Computed values

* the gas-phase reaction ZrI(OMe)3 → Zr(OMe)3 + I: a collision-limit estimate on r2SCAN-D4//PBE0-D3(BJ) (remark: not checked against measurements) upper bound on log10(k∞/s⁻¹) at 200 °C -21.6, upper bound on log10(k∞/s⁻¹) at 300 °C -14.7, upper bound on log10(k∞/s⁻¹) at 400 °C -9.9
* bare ruthenium(0001), reaction Ru(EtCp)2 → C14H17Ru* + H* (by C-H scission; Ru(EtCp)2 = bis(ethylcyclopentadienyl)ruthenium) at a full inhibitor layer of trimethylamine (bound by NMe3 → C3H8N* + ½ H2; 3.2 per nm²), 1.57 nm² surface unit cell, gas-phase pressure of 10 Pa: transition-state theory on rev-vdW-DF2//r2SCAN+rVV10 (remark: not checked against measurements; an unconfirmed saddle; assumes that the H is carried off; with estimated vibrations) base-10 logarithm of the per-site net rate in s⁻¹ at 150 °C, assuming no competing reactions -6.0, base-10 logarithm of the per-site net rate in s⁻¹ at 250 °C, assuming no competing reactions -5.2, base-10 logarithm of the per-site net rate in s⁻¹ at 350 °C, assuming no competing reactions -4.6
* InGaZnO<sub>4</sub> with an amorphous structure, O atom (bonded to 2 In, 1 Ga and 1 Zn; 3.58 Å from the defect) at an O vacancy (charge 0; the missing O was bonded to 1 In, 1 Ga and 1 Zn; nearest metals In at 1.8 Å, Zn at 1.9 Å, Ga at 2.3 Å, In at 2.9 Å and In at 3.5 Å): r2SCAN (remark: not checked against measurements; a learned potential made the glass; with the core hole its sign may differ) initial-state O 1s binding energy relative to the average for oxygen in the defect-free film 0.12 eV, initial-state oxygen 1s core-electron binding energy minus that of the same atom without the defect -0.07 eV
* Si<sub>3</sub>N<sub>4</sub> on the polar planes of Al<sub>0.25</sub>Ga<sub>0.75</sub>N, N atom (bonded to 3 Si at 1.74 to 1.82 Å; 1.8 Å from the defect's centre; 1.8 Å into the amorphous Si3N4 from the interface at the N face (000-1) of Al0.25Ga0.75N) at a Si dangling bond (backed by three N) (charge 0; spin moment 1 μB; 1.0 Å into the amorphous Si3N4 from the interface at the N face (000-1) of Al0.25Ga0.75N) in a stack: PBEsol ΔSCF on HSE06 geometries (remark: atoms' shifts narrowly missed their lab check; one small model of the interface; includes this model's interface dipole) N 1s initial-state shift with respect to the average binding energy in the interior of the Al<sub>0.25</sub>Ga<sub>0.75</sub>N without the defect 0.01 eV, screening part of ΔBE(N 1s) vs. avg. BE inside defect-free Al<sub>0.25</sub>Ga<sub>0.75</sub>N 0.37 eV
* a-InGaZnO (In:Ga:Zn = 1:2:1), O atom (bonded to 1 In, 1 Ga and 2 Zn; 3.95 Å from the defect) at an O vacancy holding one H (charge -1; as H on metal; the missing O was bonded to 1 In, 1 Ga and 1 Zn; nearest metals Ga at 1.7 Å, In at 2.1 Å, Zn at 2.5 Å, Ga at 2.9 Å and Ga at 3.1 Å): HSE06 on r2SCAN geometries (remark: such values missed their lab check; a learned potential made the glass; it may ionize in a larger cell; metals trap two of the electrons, and in HSE06 such forms are almost never as stable as charge +1) electric quadrupole coupling constant C_Q of the O-17 nucleus -2.03 MHz
* gaseous Se(SiMe3), name: (trimethylsilyl)selenium: ωB97X-D3(BJ) energy of zero-point vibrations 3.055 eV
* interstitial H in amorphous In-Ga-Zn oxide (In:Ga:Zn = 3:1:1), 168-atom sample no. 5: HSE06 (remark: a learned potential made the glass; not checked against measurements; the RPA puts such levels lower in energy) (+1/-1) CTL below the CBM (minimum-energy site for each charge, hydridic H only at -1) -1.00 eV, energy of the conduction band minimum relative to the (+1/-1) transition level, between each charge state's most favourable site -0.56 eV
* the gas-phase reaction AlH(CH3)Cl → AlCl + CH4: rev-vdW-DF2//PBE0-D3(BJ) (remark: the same calculation in ωB97M-V missed its lab check on main-group barriers) activation enthalpy of an individual reaction step at 298 K 294.8 kJ/mol
* ZnO, gold substitutional on zinc (AuZn), charge +2, spin 1/2, about Cs symmetry, nucleus: Zn with 4 O at 1.93 to 2.05 Å, 2.03 Å from the atom with the most spin: HSE06 quadrupole coupling constant of ⁶⁷Zn 26.9 MHz, asymmetry of the EFG tensor 0.32, N↑ − N↓ in the atom's Voronoi cell -0.002 electrons, s-projected spin magnetization within the atom's PAW sphere -0.003 electrons, spin-up minus spin-down p occupation in the atom's PAW sphere -0.003 electrons, atomic d spin population ρ<sub>d</sub> (PAW sphere) 0.003 electrons
* dissociative electron ionisation of isolated BH(CO) (products: BH, CO⁺, 2 e⁻): B2GP-PLYP-D3(BJ)//ωB97X-D3(BJ) (remark: not checked against measurements) E<sub>th</sub> (thermochemical, 0 K) 16.03 eV
* the gas-phase dissociative ionization e⁻ + Ga(OEt)3 → Ga(OEt)2⁺ + OEt + 2 e⁻: B2GP-PLYP-D3(BJ)//ωB97X-D3(BJ) (remark: not checked against measurements; a structure keeps a stray imaginary mode) E<sub>th</sub> (thermochemical, 0 K) 10.80 eV
* the gas-phase dissociation ReS⁺ → Re + S⁺: ωB97M-V//ωB97X-D3(BJ) (remark: not checked against measurements) energy of dissociation at 0 K 5.87 eV
* heavily doped Ge (Fd-3m) with P substituting for 0.463% of the host atoms (2.0×10²⁰ cm⁻³), neutral dopants in a periodic supercell, undoped r2SCAN lattice parameters, without SOC, CBM taken at L: r2SCAN (remark: not checked against measurements) valence-band shift ΔE<sub>v</sub> relative to the undoped crystal, aligned at the host cores -0.021 eV, remaining spectral weight at the top of the valence band 99 %, percentage contribution of phosphorus to the valence band maximum (VBM) 0.3 %, host-core-aligned shift of the conduction band minimum (CBM) with doping -0.037 eV, CBM spectral weight 98 %, P contribution to the conduction band minimum 1.1 %
* Ir (space group Fm-3m), O migration by the interstitial mechanism: RPBE on rescaled r2SCAN geometries (remark: the same calculation in r2SCAN missed its lab check on diffusivities) classical energy barrier to three-dimensional migration (no ZPE) 2.22 eV, 3D diffusion barrier with r2SCAN zero-point correction 2.17 eV
* rock salt AlN with Zn on 8.33% of the cation sites and Ti on 8.33% of the cation sites, stress-free, one quasi-random Al40Zn4Ti4N48 cell: r2SCAN (remark: the same calculation in r2SCAN+rVV10 missed its lab check) ΔE vs. wurtzite (B4) 312.5 meV per formula unit
* SiPh(OMe)3 adsorbed on hydroxylated anatase TiO2(001), with 4.7 terminal OH per nm², coverage 0.39 per nm², intact: r2SCAN+rVV10 (remark: the real surface's reconstruction is left out) net atoms-in-molecules (Bader) charge on the adsorbate 0.26 e, adsorption-induced vacuum level shift -0.46 eV